Calculated properties

m-HfO<sub>2</sub>, Ni<sub>i</sub> defect, in the energetically most favorable arrangement on its migration route / r2SCAN meta-GGA (remark: not checked against measurements) / lowest principal value of the force dipole tensor at defect charge q = 0 (positive when it dilates the crystal): 4.1 eV / intermediate principal elastic dipole component, charge 0 (sign convention: positive = expansive): 5.6 eV / largest eigenvalue of the defect force-dipole tensor at charge 0 (positive when the defect expands the lattice): 13.1 eV
amorphous SiO2 with 4.1 OH per nm², MoO2Cl2 adsorbed on a full inhibitor layer of butylphosphonic acid (bound by BuPO3H2 + OH* → PC4H10O3* + H2O; 3.4 per nm²), 1.45 nm² cell / optB88-vdW//r2SCAN+rVV10 (remark: not checked against measurements; includes a rearrangement of the surface; one patch of a glass that a learned potential made; the slab has a lower form) / ΔE<sub>ads</sub> for the molecularly adsorbed state (negative = stable): -0.88 eV
hexagonal ZnO [P6<sub>3</sub>mc], TSD with Burgers vector 1c, b = [0001], u = [0001], lowest-energy core of those found, periodic array of dipoles, d<sub>core</sub>–core = 19 Å / HSE06 on r2SCAN geometries (remark: not checked against measurements; the double 6 ring is named only for its starting structure) / dislocation line energy (core + elastic): 1.840 eV/Å
BCl3 adsorbed on Si(100)-(2×1), with one OH and one H on each dimer, and every OH on the same side of the row, coverage 0.85 per nm², intact / r2SCAN+rVV10 (remark: not checked against measurements; at best metastable, as a reacted form is lower in r2SCAN+rVV10) / adsorption energy E<sub>ads</sub> (negative = exothermic): -1.06 eV